formula & case & functional & remark & result \\
\hline
the transition state for diffusion of C into the Si-terminated Mo3Si(110) surface & 1.5 C atoms/nm², between its most stable site up to 2.15 Å deep and that 2.15 to 4.3 Å deep & rev-vdW-DF2 & - & maximum relaxation distance of any host atom 0.43 Å; energy penalty for host lattice deformation 1.71 eV \\
gas-phase reaction YCp3 → YCp2 + Cp & - & ωB97M(2)//PBE0-D3(BJ) & not checked against measurements & ΔH$_{diss}$(298 K) of the bond 405.1 kJ/mol \\
AlH(CH$_3$)$_2$ on Al/Rh-terminated RhAl(110) & - & rev-vdW-DF2 & this method missed its lab check on binding energies; a bond is so stretched that an adsorbate may be little more than its pieces & ΔG of adsorption at 200 °C and a pressure of 10 Pa, harmonic adsorbate model -1.16 eV; ΔG of adsorption at 300 °C and a pressure of 10 Pa, harmonic adsorbate model -0.91 eV; ΔG of adsorption at 400 °C and a pressure of 10 Pa, harmonic adsorbate model -0.66 eV \\
Al(Me-amd)(C$_2$H$_5$)$_2$* → Al(C$_2$H$_5$)$_2$* + Me-amd* on Al/Co-terminated CoAl(110) & Me-amd: N,N'-dimethylacetamidinate & RPBE//rev-vdW-DF2 & the top lies below the separated reactants or products & apparent activation barrier, referenced to the gas-phase reactant 0.29 eV \\
clean TiN (100) facet & reaction C4H9S* → C4H9* + S* at a full inhibitor layer of butanethiol (bound by BuSH → C4H9S* + ½ H2; 5.6 per nm²), in-plane cell area 1.78 nm² & r2SCAN+rVV10 & this method missed its lab check on layers' densities and losses & activation energy 2.39 eV \\
the gas-phase dissociative ionization e⁻ + Zr(OMe)4(NH3) → Zr(OMe)3(NH3) + OCH3⁺ (rearranged) + 2 e⁻ & - & PBE0-D3(BJ)//ωB97X-D3(BJ) & not checked against measurements & thermochemical threshold at 0 K 11.97 eV \\
a Si dangling bond (backed by three O) near the interface of SiO2 on Si0.75Ge0.25(001) strained to Si & 3.6 Å into the amorphous SiO2 from interface 2, total charge 0, reaction: Si• + H2 → Si-H + H & DFT (r2SCAN) & one path at one site in one model; the products have a lower arrangement; only H's modes are counted; the same calculation in HSE06 missed its lab check & vibrational zero-point term in the forward activation barrier for ¹H -0.104 eV; ZPE correction to the forward barrier (D) -0.073 eV; zero-point shift of the backward barrier, protium -0.061 eV; ΔE$_{ZPE}$,rev (D) -0.043 eV; reaction ZPE change, products minus reactants, with ¹H -0.042 eV; difference in zero-point energy between products and reactants, with deuterium -0.030 eV \\
monoclinic (P21/c) ZrO2 with Sr on 3.12% of the cation sites and compensating vacancies on 1.56% of the O sites & clamped to the polar phase's (001) plane at 0% biaxial strain, in its own lowest orientation, one quasi-random Zr31SrO63 cell & r2SCAN+rVV10 & - & Born effective charge Z* of Sr (average) 2.69 e; Born effective charge Z* of Zr (average) 5.27 e; Born effective charge Z* of O (average) -2.64 e \\